We ran transition-state theory on HSE06-D3(BJ)//r2SCAN+rVV10 with a CCSD(T) cluster correction on the etch step (*O)2(*S)SiF + CH3F(g) → (*O)2SiF2 + *S(CH3) (CH3F breaking the Si-S back bond; S in place of one of the site's O neighbours) on OH-terminated SiO2(101) (α-cristobalite, single silanols, 4.9 OH nm⁻²) (supercell cross-section 1.63 nm²) (remark: r2SCAN+rVV10 missed its lab check on barriers) and found that its log10 of the reaction rate per free site in s⁻¹ from the gas phase at 1 Torr and 25 °C is -29.4, its log10 of the reaction rate per free site in s⁻¹ from the gas phase at 1 Torr and 250 °C is -16.1, its log10 of the reaction rate per free site in s⁻¹ from the gas phase at 1 Torr and 600 °C is -8.8, its common logarithm of the rate coefficient in s⁻¹ for crossing the barrier from the adsorbed state at 25 °C is -25.4, its common logarithm of the rate coefficient in s⁻¹ for crossing the barrier from the adsorbed state at 250 °C is -9.9 and its common logarithm of the rate coefficient in s⁻¹ for crossing the barrier from the adsorbed state at 600 °C is -1.6.
We ran transition-state theory on RPBE//r2SCAN+rVV10 on the reaction Si3H8(g) + H* → Si2H5* + SiH4(g) (exchange with a surface group; the molecule's Si atom gives one of its own H atoms to the leaving group, and takes the surface's) at a surface Si atom at a step's edge on H-covered Si(001)-2×1 with unrebonded SB steps (4.73 nm² cell) (remark: not checked against measurements) and found that its log10 of the reaction rate per free site in s⁻¹ from the gas at 1 Torr and 400 °C is -14.0, its log10 of the reaction rate per free site in s⁻¹ from the gas at 1 Torr and 600 °C is -10.4, its log10 of the reaction rate per free site in s⁻¹ from the gas at 1 Torr and 800 °C is -8.1 and its log10 of the reaction rate per free site in s⁻¹ from the gas at 1 Torr and 1000 °C is -6.5.
When the reaction Ge-H* + InMe3 → Ge-InMe2* + CH4 (ligand exchange on a hydrogen-ended surface) on Ge(100)-2×1 with both atoms of every dimer capped by a single H (periodic surface cell, 1.28 nm²) is calculated with transition-state theory on RPBE//r2SCAN+rVV10 (remark: not checked against measurements), the log10 of the reaction rate per free site in s⁻¹ from the gas at 1 Torr and 100 °C is -17.6, the log10 of the reaction rate per free site in s⁻¹ from the gas at 1 Torr and 200 °C is -13.8, the log10 of the reaction rate per free site in s⁻¹ from the gas at 1 Torr and 300 °C is -11.4 and the log10 of the reaction rate per free site in s⁻¹ from the gas at 1 Torr and 400 °C is -9.6.
We ran transition-state theory on ωB97M-V//r2SCAN+rVV10 on the reaction H(g) + Cl* → HCl(g) (abstraction by a radical) at a surface Si atom on otherwise H-covered 4H-SiC(11-20) (a neighbouring C bears H, 1.07 nm² cell) (remark: r2SCAN+rVV10 missed its lab check on barriers) and found that its log10 of the reaction rate per free site in s⁻¹ from the gas at 1 Torr and 1100 °C is 2.5, its log10 of the reaction rate per free site in s⁻¹ from the gas at 1 Torr and 1350 °C is 3.0 and its log10 of the reaction rate per free site in s⁻¹ from the gas at 1 Torr and 1600 °C is 3.3.